Simulation summary

solid Pb(Me)4, molecular crystal, space group Pa-3, 8 formula units per primitive cell; r²SCAN+rVV10//rev-vdW-DF2 (remark: the same calculation in rev-vdW-DF2 missed its lab check on differences between like compounds; melting and decomposition are ignored; the crystal has an imaginary mode); decimal logarithm of the saturated vapour pressure in Pa at -125 °C: -3.8; decimal logarithm of the saturated vapour pressure in Pa at -75 °C: 0.9; decimal logarithm of the saturated vapour pressure in Pa at -25 °C: 3.6; decimal logarithm of the saturated vapour pressure in Pa at 25 °C: 5.4; temperature for a sublimation pressure of 1 Torr: 218 K